First-principles data

| Crystal | Space group | Case | Method | Result |
|---|---|---|---|---|
| Rb$_2$AgYF$_6$ | #225 | fixed Rb$_2$KYF$_6$ cell | HSE | average nearest-neighbor distance 2.440 angstrom; ⟨d$_{NN}$⟩ (Ag site, 6-fold coordination) 2.522 angstrom |
| Mg$_3$Zn$_3$Se$_5$Te | #156 | fixed Cd$_3$Zn$_3$Se$_5$Te cell | r²SCAN | average nearest-neighbor distance 2.547 angstrom; ⟨d$_{NN}$⟩ (Mg site, 4-fold coordination) 2.620 angstrom |
| Co$_2$Pt$_2$Ni | #44 | under biaxial strain of -2.25% in the (001) plane, other dimensions fixed | GGA-PBEsol | average nearest-neighbor distance 2.430 angstrom; smallest first-neighbour distance of nickel 2.336 angstrom; largest Ni–ligand distance in the first coordination shell 2.965 angstrom |
| NiPt$_3$Se$_4$ | #69 | fixed NiPt$_3$S$_4$ cell | r²SCAN | average nearest-neighbor distance 2.243 angstrom; ⟨d$_{NN}$⟩ (Se site, 4-fold coordination) 2.293 angstrom |
| Ni$_7$Zn$_3$ | #12 | fixed Ni$_7$Cu$_3$ cell | GGA-PBEsol | average nearest-neighbor distance 2.443 angstrom; ⟨d$_{NN}$⟩ (Zn site, 12-fold coordination) 2.473 angstrom |
| Ba$_2$Bi$_2$O$_5$ | #14 | ε = +1.5% along [010], all other strain components zero | r²SCAN | average nearest-neighbor distance 2.222 angstrom; smallest first-neighbour distance of barium 2.614 angstrom; largest Ba–ligand distance in the first coordination shell 3.207 angstrom |
| Mn$_4$Fe$_3$Pt | #69 | fixed Mn$_4$Fe$_3$Ni cell | GGA-PBEsol | average nearest-neighbor distance 2.397 angstrom; ⟨d$_{NN}$⟩ (Pt site, 8-fold coordination) 2.410 angstrom |
| CdBe$_4$S$_3$Te$_2$ | #44 | under +3.38% shear between [001] and [100] | HSE | average nearest-neighbor distance 2.239 angstrom; smallest first-neighbour distance of cadmium 2.526 angstrom; largest Cd–ligand distance in the first coordination shell 2.779 angstrom |
| NbMoWReSe$_8$ | #25 | under biaxial strain of +1.5% in the (010) plane, other dimensions fixed | r2SCAN+D3(BJ) | average nearest-neighbor distance 2.533 angstrom; smallest first-neighbour distance of selenium 2.512 angstrom; largest Se–ligand distance in the first coordination shell 2.586 angstrom |
| Mo$_2$Ru$_3$IrCo$_2$ | #25 | fixed Ta$_2$Ru$_3$IrCo$_2$ cell | r²SCAN | average nearest-neighbor distance 2.636 angstrom; ⟨d$_{NN}$⟩ (Mo site, 12-fold coordination) 2.689 angstrom |
| KMgF3 | Pm-3m | on the lattice of KCdF3 | GGA-PBEsol | average nearest-neighbor distance 2.371 angstrom; ⟨d$_{NN}$⟩ (Mg site, 6-fold coordination) 2.190 angstrom |
| TaPt2Ni | I4/mmm | +3% uniaxial strain along [001], other dimensions held | r²SCAN | average nearest-neighbor distance 2.728 angstrom; smallest first-neighbour distance of nickel 2.728 angstrom; largest Ni–ligand distance in the first coordination shell 2.785 angstrom |
| CoTiO$_3$ | #62 | fixed MnTiO$_3$ cell | r²SCAN | average nearest-neighbor distance 1.994 angstrom; ⟨d$_{NN}$⟩ (Co site, 4-fold coordination) 2.075 angstrom |
| Zr2Co2Sn | P4/mbm | +3% uniaxial strain along [001], other dimensions held | r²SCAN | average nearest-neighbor distance 2.664 angstrom; smallest first-neighbour distance of zirconium 2.669 angstrom; largest Zr–ligand distance in the first coordination shell 2.720 angstrom |
| BiMnF$_6$ | #148 | fixed BiRuF$_6$ cell | r²SCAN | average nearest-neighbor distance 1.976 angstrom; ⟨d$_{NN}$⟩ (Mn site, 6-fold coordination) 1.934 angstrom |
| Ta$_2$Ru$_4$CoNi | #123 | ε = -3% along [001], all other strain components zero | r²SCAN | average nearest-neighbor distance 2.641 angstrom; smallest first-neighbour distance of cobalt 2.640 angstrom; largest Co–ligand distance in the first coordination shell 2.698 angstrom |